Calculated properties

Ti2NbMn3 in P4/mmm
functional: BEEF-vdW
calculated electronic band gap: 0.0 eV

tetragonal MgSc4Al5(1 0 1) in P4/mmm, 9.3 Å thin film
functional: r2SCAN meta-GGA
calculated electronic band gap: 0.0 eV

tetragonal Ba4As2O(1 0 0) in I4mm, 7.6 Å thin film
functional: SCAN+rVV10
calculated electronic band gap: 0.0 eV

cubic ZrPd2In(1 1 0) in Fm-3m, 4.6 Å thin film
functional: MS-PBEl
calculated electronic band gap: 0.0 eV
measured: bulk ZrPd2In (Heusler, Fm-3m): band gap 0 eV (a metal, no gap)

orthorhombic Pb4CdTe2S3 in Immm
functional: GGA-PBEsol
calculated electronic band gap: 0.2 eV

orthorhombic TaW5Mo(1 0 0) in Fmm2, 7.9 Å thin film
functional: HISS
calculated electronic band gap: 0.0 eV

tetragonal Ta2NbAl2 in P4/mbm
functional: r²SCAN+SOC
calculated electronic band gap: 0.0 eV

rhombohedral CsRbI2Cl12 in R-3m
functional: AM05
calculated electronic band gap: 1.8 eV

tetragonal WIr8(0 0 1) in I4/mmm, 7.7 Å thin film
functional: HISS
calculated electronic band gap: 0.0 eV

Ti4In, (010)-oriented film, thickness ≈ 8 Å, indexed as {001} in the underlying tetragonal cell, Al substituted for the outermost In
functional: HSE06 hybrid DFT
calculated electronic band gap: 0.0 eV

rhombohedral Au2AgZn4(0001) in R-3m, 20.7 Å thin film
functional: GAM
calculated electronic band gap: 0.0 eV

tetragonal Fe8Zn(1 0 0) in I4/mmm, 8.4 Å thin film
functional: HISS
calculated electronic band gap: 0.0 eV

tetragonal Hf2Co2Au in P4/mbm
functional: HSE06 hybrid DFT
calculated electronic band gap: 0.0 eV

triclinic KInIBr2 in P1
functional: HSE06 hybrid DFT
calculated electronic band gap: 1.9 eV

Sc3GeS2, (001)-oriented film, approximately 11 Å thick, {110} in cubic notation, with aluminum replacing the outermost scandium
functional: TM
calculated electronic band gap: 0.0 eV

hexagonal LiBaP in P6_3/mmc
functional: HSE06 hybrid DFT
calculated electronic band gap: 1.7 eV